Computed values

ditungsten nitride (W$_2$N) [I4$_1$/amd]
functional: LAK
remark: not checked against measurements; the lattice has imaginary phonons at 295 K in one or more functionals
specific Sharvin conductance, (001) plane: 0.715 ×10¹⁵ S/m²
specific Sharvin conductance, (100) plane: 0.867 ×10¹⁵ S/m²
specific Sharvin conductance, (110) plane: 0.861 ×10¹⁵ S/m²
specific Sharvin conductance, (101) plane: 0.859 ×10¹⁵ S/m²
specific Sharvin conductance, (111) plane: 0.860 ×10¹⁵ S/m²
direction-averaged specific Sharvin conductance: 0.839 ×10¹⁵ S/m²

Heusler ScCu2Ga [Fm-3m], r2SCAN structure
functional: PBEsol
specific Sharvin conductance, (001) plane: 0.570 ×10¹⁵ S/m²
specific Sharvin conductance, (110) plane: 0.580 ×10¹⁵ S/m²
specific Sharvin conductance, (111) plane: 0.616 ×10¹⁵ S/m²

calcium nickel phosphide (CaNi$_2$P$_2$) [I4/mmm], r²SCAN geometry
functional: LAK
specific Sharvin conductance, (001) plane: 0.660 ×10¹⁵ S/m²
specific Sharvin conductance, (100) plane: 0.575 ×10¹⁵ S/m²
specific Sharvin conductance, (110) plane: 0.570 ×10¹⁵ S/m²
specific Sharvin conductance, (101) plane: 0.594 ×10¹⁵ S/m²
specific Sharvin conductance, (111) plane: 0.574 ×10¹⁵ S/m²

LuPt2Si2 [I4/mmm], r2SCAN structure
functional: PBEsol
specific Sharvin conductance, (001) plane: 0.726 ×10¹⁵ S/m²
specific Sharvin conductance, (100) plane: 0.625 ×10¹⁵ S/m²
specific Sharvin conductance, (110) plane: 0.617 ×10¹⁵ S/m²
specific Sharvin conductance, (101) plane: 0.658 ×10¹⁵ S/m²
specific Sharvin conductance, (111) plane: 0.636 ×10¹⁵ S/m²

cadmium palladium oxide (CdPd$_3$O$_4$) [Pm$\bar{3}$n], r²SCAN geometry
functional: LAK
remark: it has a gap, or nearly one, in some functional, so may be no metal
specific Sharvin conductance, (001) plane: 0.0577 ×10¹⁵ S/m²
specific Sharvin conductance, (110) plane: 0.0599 ×10¹⁵ S/m²
specific Sharvin conductance, (111) plane: 0.0604 ×10¹⁵ S/m²

Cu3Al [Pmmn], with the a axis shorter than b
functional: TASK
remark: not checked against measurements
specific Sharvin conductance, (111) plane: 0.972 ×10¹⁵ S/m²
direction-averaged specific Sharvin conductance: 0.966 ×10¹⁵ S/m²

palladium silver phosphide (Pd$_5$AgP) [P4/mmm], r²SCAN geometry
functional: r²SCAN
specific Sharvin conductance, (001) plane: 0.578 ×10¹⁵ S/m²
specific Sharvin conductance, (100) plane: 0.556 ×10¹⁵ S/m²
specific Sharvin conductance, (110) plane: 0.593 ×10¹⁵ S/m²
specific Sharvin conductance, (101) plane: 0.573 ×10¹⁵ S/m²
specific Sharvin conductance, (111) plane: 0.584 ×10¹⁵ S/m²

rhenium germanide (Re$_3$Ge$_7$) [Cmcm], r2SCAN-relaxed structure, a < b < c
functional: r²SCAN
specific Sharvin conductance, (001) plane: 0.0697 ×10¹⁵ S/m²
specific Sharvin conductance, (100) plane: 0.159 ×10¹⁵ S/m²
specific Sharvin conductance, (010) plane: 0.0713 ×10¹⁵ S/m²
specific Sharvin conductance, (110) plane: 0.150 ×10¹⁵ S/m²
specific Sharvin conductance, (101) plane: 0.158 ×10¹⁵ S/m²
specific Sharvin conductance, (011) plane: 0.0707 ×10¹⁵ S/m²

Td-tungsten ditelluride, r2SCAN-relaxed structure, a < b < c
functional: r²SCAN+SOC
remark: without dispersion, so weakly bound layers or chains may lie too far apart; its Fermi surface is small, so slight doping could change this greatly
specific Sharvin conductance, (111) plane: 0.0278 ×10¹⁵ S/m²

barium aluminum silicide (BaAl$_2$Si$_2$) [Cmcm], relaxed using the r2SCAN functional, a the shortest axis and b the longest
functional: LAK
specific Sharvin conductance, (111) plane: 0.121 ×10¹⁵ S/m²

stannite-type SnHgCu2Te4, geometry optimized at the r²SCAN level
functional: r²SCAN+SOC
remark: without dispersion, so weakly bound layers or chains may lie too far apart; its Fermi surface is small, so slight doping could change this greatly; it has a gap, or nearly one, in some functional, so may be no metal
specific Sharvin conductance, (001) plane: 0.0151 ×10¹⁵ S/m²
specific Sharvin conductance, (100) plane: 0.0156 ×10¹⁵ S/m²
specific Sharvin conductance, (110) plane: 0.0165 ×10¹⁵ S/m²
specific Sharvin conductance, (101) plane: 0.0167 ×10¹⁵ S/m²
specific Sharvin conductance, (111) plane: 0.0172 ×10¹⁵ S/m²

zirconium copper silicide (Zr$_3$Cu$_4$Si$_2$) [P$\bar{6}$2m], r²SCAN geometry
functional: HSE06
specific Sharvin conductance, (0001) plane: 0.235 ×10¹⁵ S/m²
specific Sharvin conductance, (10$\bar{1}$0) plane: 0.227 ×10¹⁵ S/m²
specific Sharvin conductance, (11$\bar{2}$0) plane: 0.226 ×10¹⁵ S/m²
specific Sharvin conductance, (10$\bar{1}$1) plane: 0.248 ×10¹⁵ S/m²